SnGeSSe in Pm, 2D slab, 1-layer by rev-vdW-DF2 (remark: doubtful) → VBM depth below vacuum 5.1 eV
vanadium chromium chloride VCrCl<sub>6</sub> in R3, 2D slab, 1-layer by DFT (PBE) → highest spin magnetic moment among all atomic sites 2.731 μ_B
scandium indium gallium nitride Sc<sub>3</sub>InGa<sub>2</sub>N<sub>6</sub> in C2/m by MACE-MPA-0 (machine-learned potential) → formation energy from the elements -0.9 eV per atom
YLaGeI<sub>2</sub> in R3m, 2D slab, 1-layer by PET-MAD-S 1.6 (machine-learned potential) (remark: doubtful: it includes the strain energy of another functional's geometry) → formation energy from the elements -1.6 eV per atom
cadmium mercury zinc sulfide Cd<sub>2</sub>HgZn<sub>2</sub>S<sub>5</sub> in R3m, (11-20) slab, 4.0 Å slab by r2SCAN meta-GGA → VBM depth below vacuum 6.2 eV
yttrium tantalum niobium oxide Y<sub>2</sub>TaNbO<sub>8</sub> in C2, neutral O vacancy (site 4 of 4), 24-atom host supercell by r2SCAN meta-GGA → calculated maximum gap around the Fermi energy 2.844 eV, calculated electronic gap between occupied and empty levels 1.143 eV
Ge<sub>2</sub>CrWTe<sub>6</sub>, 2D slab by DFT (PBEsol) (remark: doubtful: a missing or small moment may come from starting with too little spin, or none) → density of states within about 0.4 eV of the Fermi energy 0.625 states/eV per atom, spin polarisation near the Fermi level 1.00 %
indium gallium selenide InGaSe<sub>2</sub> in R3m, 2D slab, layer count 3 by PBE+D3(BJ) (remark: doubtful) → E<sub>vac</sub> − E<sub>CBM</sub> 4.9 eV
indium aluminum antimonide InAlSb<sub>2</sub> in P3m1, (11-20) slab, 4.5 Å slab by r2SCAN meta-GGA → surface energy σ 0.4 J m⁻²
cesium osmium oxide CsOs<sub>2</sub>O<sub>6</sub> in Fd-3m, neutral Os vacancy, 36-atom cell, μ<sub>i</sub> = μ<sub>i</sub>(pure element) by DFT (PBEsol) → E<sub>form</sub> 4.2 eV
ReAg2Cl6 in R-3, sheet, 1 layer by DFT-LDA → calculated band gap 0.0 eV
B1 MgO, (001) slab, 10.6 Å slab by PBE+D3 → VBM depth below vacuum 5.2 eV [experimental value: MgO (Fm-3m): ionisation energy 6.7 eV (MIES)]
Ni<sub>2</sub>In<sub>3</sub> intermetallic in P-3m1, (10-10) slab, 3.8 Å slab by DFT (PBE) (remark: doubtful: it includes the strain energy of another functional's geometry) → surface energy σ 1.2 J m⁻²
InGa5As6 in Cm, (010) surface, 6.1 Å film by DFT-LDA → E<sub>vac</sub> − E<sub>CBM</sub> 4.9 eV
SnSi<sub>3</sub>C<sub>4</sub> in P-43m, neutral Sn interstitial, 32-atom host supercell by DFT (PBE) (remark: doubtful: the moment doesn't fit the electron count, so bands are partly filled on this k-mesh) → calculated maximum gap around the Fermi energy 0.818 eV, calculated electronic gap between occupied and empty levels 0.000 eV
Ni2Cu5 in C2/m, (100) surface, 4.1 Å film by DFT (PBE) → E<sub>vac</sub> − E<sub>F</sub> 4.5 eV